Computed values

| Crystal | Case | Method | Remark | Result |
|---|---|---|---|---|
| an N vacancy near the interface of Si3N4 on the polar faces of GaN | 6.0 Å into the GaN from interface 2, the N face, (000-1), of GaN against Si3N4, at a site bonded to 4 Ga | HISS | one site in one model; a metastable level in HSE06; the same calculation in HSE06 missed its lab check | +3/+2 trap level above the GaN valence band edge 0.78 eV; +2/+1 trap level above the GaN valence band edge 0.75 eV |
| O vacancy with added F near the interface of SiO2 on the polar faces of GaN | 0.7 Å into the amorphous SiO2 from interface 1, the Ga face, (0001), of GaN against SiO2 | TASK | one site in one model; one charge is only metastable; the same calculation in HSE06 missed its lab check | 0/-1 trap level above the GaN valence band edge 3.14 eV |